1. L12 Pd<sub>3</sub>Pt: DFT-r2SCAN energy of mixing from Pd and Pt in the Fm-3m structure -29.07 meV/atom